Calculated properties

TiPtS3Se (Cm) by DD-r2SCANH+SOC -> theoretical max. energy gap near E$_{F}$ 0.852 eV, theoretical ε(lowest unoccupied) − ε(highest occupied) 0.852 eV